Calculated properties

Compound & Symmetry & System & Theory & Remark & Result \\
\hline
MoO2I2* dissociation to MoO2I* + I* on NH/Mo(110) with 10.7 NH species/nm² & - & in-plane cell area 1.12 nm² & harmonic transition-state theory on RPBE//rev-vdW-DF2 & the layer rearranges into a higher form than its reference, and a lower one may exist; may be too fast, as any rise to the separated fragments isn't counted & log10 of the forward rate constant in s⁻¹ at 200 °C 5.2; log10 of the forward rate constant in s⁻¹ at 300 °C 6.5; log10 of the forward rate constant in s⁻¹ at 400 °C 7.4; log10(reaction probability per collision from the gas) at 300 °C, site blocking by the layer ignored -6.3 \\
Co & P63/mmc, #194 & close-packed steps (A and B in turn) on the (0001) surface, one-layer steps of two kinds in turn on the unreconstructed vicinal (01-18), 8.5 Å terraces, for the Co atom having 11 neighbours within 2.92 Å & PBEsol & - & z − z_bulk (z along the outward normal of the vicinal surface) 0.04 Å; average change from bulk in the lengths of bonds to neighboring atoms -0.4 %; occupied d-band center relative to the Fermi level -2.17 eV; local magnetic moment 1.58 μ_B \\
amorphous solid Al2La & - & quenched from the melt & PBEsol & a learned potential made the glass & N(EF) 0.65 states/(eV atom); energy above the Fd-3m crystal 0.234 eV/atom \\
clean Ir(111) & - & surface Ir atom (bonded to 9 Ir, and to Cl and Mo of the adsorbate; 0.1 Å above the adsorbate-free surface's top heavy atom) beside the adsorbed product of the step MoO2Cl2 → MoOCl2* + O*, adsorbed at an areal density of 0.98/nm² & RPBE ΔSCF on r2SCAN+rVV10 geometries & its lab check passed, but had no case like this; the product may have lower forms & binding energy of the Ir 4f7/2 photoemission line (zero at the Fermi level, calibrated using one measured line) 60.58 eV; ΔBE(Ir 4f7/2) vs. the substrate peak -0.23 eV \\
wurtzite AlN with Mg on 16.7% of the cation sites and Si on 16.7% of the cation sites & - & (0001) film at +1% biaxial strain, one quasi-random Al32Mg8Si8N48 cell, uniform polarization reversal through the layered hexagonal structure & HSE06 on r2SCAN+rVV10 geometries & - & computed VBM–CBM gap (at the transition state) 4.28 eV \\
sinoite (Si2N2O) & - & Zr diffusing interstitially, path: the lowest for long-range travel along one line, charge +2 & PBEsol & not checked against measurements & migration barrier 1.26 eV; migration volume (positive if pressure raises the barrier) 4.1 Å³ \\
a-InGaZnO (In:Ga:Zn = 3:2:1) & - & O atom (bonded to 3 In and 1 Ga; 3.07 Å from the defect) at an O vacancy (charge 0; the missing O was bonded to 1 In, 1 Ga and 1 Zn; nearest metals In at 1.8 Å, Ga at 2.5 Å, Zn at 2.6 Å, Zn at 2.7 Å and In at 3.3 Å) & r²SCAN & not checked against measurements; a learned potential made the glass; it may ionize in a larger cell; with the core hole its sign may differ & O 1s BE shift (initial state only) vs. mean O BE of the defect-free film -0.08 eV; initial-state O 1s core-level shift (CLS) from the same atom's binding energy in the pristine structure -0.12 eV \\
interstitial O near the interface of amorphous HfO2 on monolayer MoS2 & - & 0.1 Å into the monolayer MoS2 from interface 1, bonded to 1 S at charge 0, bonded to 1 H + 1 Hf at charge -2 & r2SCAN+rVV10 & one site in one model; the defect moves or rebonds away from this site; the same calculation in HSE06 missed its lab check & defect level (0/-2) above the valence band edge of monolayer MoS2 1.15 eV \\
α-cristobalite SiO2(101) with 4.9 single silanols per nm² & - & reaction O-SiCl3* + H2O + pyridine → O-SiCl2(OH)* + pyridine·HCl (co-reactant's ligand exchange; following O-H* + SiCl4 → O-SiCl3* + HCl; the grafted Si is bonded to one O of the surface), 1.63 nm² cell & RPBE//r2SCAN+rVV10 & r2SCAN+rVV10 missed its lab check on barriers; a higher saddle may lie on the way; the saddle covers only a later part of the step & barrier height ΔE‡ referenced to the adsorbed reactant state 0.58 eV; saddle-point energy relative to the reactant asymptote -0.08 eV; overall activation energy (maximum energy increase from any state to any later state, including desorption) 0.58 eV \\
amorphous Ga-Zn mixed oxide with a molar Ga-to-Zn ratio of 2:1 & - & Zn atom (bonded to 3 O and 1 H; to 4 O without the defect; 1.75 Å from the defect) at an O vacancy holding one H (charge -1; as H on metal; the missing O was bonded to 2 Ga and 1 Zn; nearest metals Ga at 1.6 Å, Zn at 1.8 Å, Ga at 3.1 Å, Zn at 3.4 Å and Ga at 3.5 Å) & LAK on r2SCAN geometries & such values missed their lab check; a learned potential made the glass; metals trap two of the electrons & ⁶⁷Zn quadrupole coupling C_Q (eQV_zz/h) 13.5 MHz \\
interstitial Mo in amorphous ZrSiO4 & - & for q = +2, averaged over cells with only the lowest-energy site of each counted & r²SCAN & this method missed its lab check; a learned potential made the glass & distance from Mo to its nearest neighbor 2.16 Å \\
sapphire (Al2O3) & - & V_O-La_Al associate, charge +2, atom: O with 4 Al at 1.85 to 2.16 Å and 1 La at 2.80 Å, 2.6 Å from the defect & r2SCAN ΔSCF & such values missed their lab check & O 1s BE shift vs. pristine crystal 0.64 eV; initial-state contribution to the O 1s core-level shift relative to the perfect crystal 0.92 eV; final-state contribution to the O 1s core-level shift relative to the perfect crystal -0.28 eV \\
amorphous-phase As2Se3 & - & reaction As-Se + HF → As-F + H-Se of one molecule with one As-Se bond, at a typical As–Se–As linkage of 94°, breaking bond 2.41 Å, target As bonded to 3 Se, leaving Se to 2 As & rev-vdW-DF2 on r2SCAN+rVV10 geometries & the same calculation in r2SCAN+rVV10 missed its lab check on reaction energies; a learned potential made the glass & energy change on reaction, starting from the free gas and the gas-free glass (negative when favoured) 0.41 eV \\
Ru & Fm-3m, #225 & stretched along [100] with all other stress components relaxed to a constant 2 GPa hydrostatic tension, stress and strain in excess of their hydrostatic values & RPBE & - & true tensile stress at 1% strain 2.96 GPa; true tensile stress at 2.5% strain 7.26 GPa; true tensile stress at 5% strain 14.6 GPa \\
Cr impurity at the Sigma 11 (113) symmetric tilt boundary about [1-10] in fcc Cu & - & one impurity atom per 0.85 nm² & PBEsol & the same calculation in r2SCAN missed its lab check & lowest segregation energy, referenced to a substitutional site in bulk Cu (negative values favour segregation) -0.07 eV \\
monoclinic HfO2 & - & V_Hf-W_Hf associate, net magnetization 1 μB (q = -1), 0 μB (q = -2) & HSE06 & one charge is never the lowest (negative U); the host also self-traps holes; such energies were too low in their lab check & vertical photoionisation energy for hole release from charge state -1 3.07 eV \\
amorphous In-Zn mixed oxide with a molar In-to-Zn ratio of 1:2 & - & Zn atom (bonded to 4 O; 2.37 Å from the defect) at interstitial H (charge -1; as H on metal; nearest metals Zn at 1.6 Å, In at 1.8 Å, Zn at 2.4 Å, Zn at 2.9 Å and Zn at 3.1 Å) & r²SCAN & not checked against measurements; a learned potential made the glass; usually not the lowest form at this charge; without the cell's charged background, about 0.2 eV higher per unit of positive charge; with the core hole its sign may differ & Zn 1s BE shift (initial state only) vs. mean Zn BE of the defect-free film 0.01 eV; initial-state Zn 1s core-level shift (CLS) from the same atom's binding energy in the pristine structure 0.00 eV \\
ZnO & P63mc, #186 & B4 structure, equitriaxial tension & PBEsol & - & σ_hyd (tensile, mean linear strain 0.8%) 3.30 GPa; σ_hyd (tensile, mean linear strain 2%) 7.61 GPa; σ_hyd (tensile, mean linear strain 4%) 13.1 GPa; σ_hyd (tensile, mean linear strain 6%) 17.1 GPa; σ_hyd (tensile, mean linear strain 8%) 20.0 GPa; σ_hyd (tensile, mean linear strain 10%) 21.8 GPa \\
β-Ga2O3 & - & V_O-Ca_Ga associate, charge-state-specific ground-state geometry & HSE06 & its two charges lie on unlike sites or axes; not checked against measurements & (+1/-1) charge transition level above the VBM at -1.5% hydrostatic volume change 3.009 eV; (+1/-1) charge transition level above the VBM at +1.5% hydrostatic volume change 3.059 eV; ε(+1/-1) − E_VBM at -2% biaxial (001) strain 2.996 eV; ε(+1/-1) − E_VBM at +2% biaxial (001) strain 2.993 eV; thermodynamic transition level ε(+1/-1) relative to the valence band maximum, uniaxial stress along [100] giving -1% strain 3.045 eV; thermodynamic transition level ε(+1/-1) relative to the valence band maximum, uniaxial stress along [100] giving +1% strain 3.023 eV \\
Ga-doped wurtzite Zn0.67Mg0.33O with Ga on 4.17% of cation sites and charge-compensating vacancies on 2.08% of cation sites & - & σ = 0, Zn29Mg16Ga2O48 SQS (one configuration), lowest path found for P reversal of 48 f.u., no constraint on the path & r²SCAN & not checked against measurements & ferroelectric switching energy barrier 42.4 meV per formula unit \\
amorphous In-Zn mixed oxide with a molar In-to-Zn ratio of 1:1 & - & Zn atom (with a share of the trapped electrons; neighbours O at 1.98, 1.98 and 2.12 Å; nearest metal Zn at 2.50 Å; 2.16 Å from the defect) at an O vacancy holding one H (charge -1; as H on metal; the missing O was bonded to 1 In and 3 Zn; nearest metals Zn at 2.2 Å, Zn at 2.2 Å, Zn at 2.2 Å, In at 2.3 Å and Zn at 2.7 Å) & r2SCAN ΔSCF & not checked against measurements; a learned potential made the glass; it may ionize in a larger cell; metals trap two of the electrons, and in HSE06 such forms are almost never as stable as charge +1; without the cell's charged background, about 0.2 eV higher per unit of positive charge & Zn 2p core-level binding energy shift relative to the Zn average in the defect-free film 0.23 eV \\
transition state of the gas-phase ligand exchange MoH2(EtCp)2 + AlH3 → MoH3(EtCp) + AlH2(EtCp) & - & triplet channel & ωB97X-D3(BJ) & - & net spin population on the first reactant fragment 1.93 \\
Ga vacancy near the GaN(0001)/Al2SiO5 interface & - & 3.5 Å deep in GaN from interface 1, the Ga-polar (0001) face of GaN in contact with Al2SiO5, 4-fold N coordinated & r²SCAN & one site in one model; the same calculation in HSE06 missed its lab check & thermodynamic charge transition level ε(-2/-3) referenced to the GaN valence band maximum 1.93 eV \\
CuAl2 & I4/mcm, #140 & free-standing 0.75 nm thick (101) film, 12-atomic-layer slab, Al-terminated on both sides, unrelaxed spacing of 0.34 Å to the subsurface Cu layer, ordered N adlayer (4.3 atoms/nm²) on the top surface, T = 300 K, transport along [1-1-1], projected onto atomic spheres & r²SCAN & partly reconstructed from the ideal cut & ballistic conductance projected onto layer 12 from the top (Al), normalised to the total 6.3 % \\